PBEsol gives the (001) face of ZrPtGa2 (space group Pnma) (4.9 Å thick layer) a vacuum work function of 4.49 eV.

HSE06 gives the (001) face of Pd5AuIn6 (space group P2/m) (7.0 Å thick layer) a vacuum work function of 4.47 eV.

LDA gives the (11-20) face of Zr2C (space group R-3m) (6.6 Å thick layer) a vacuum work function of 3.30 eV.

PBEsol predicts that the (100) surface of ZrTiSi (space group P4/nmm) (7.5 Å film) has a vacuum work function of 3.79 eV.